With r2SCAN meta-GGA, we obtain for FeNi₂Pt (I4/mmm) a magnetic moment of 1.3 μB/atom.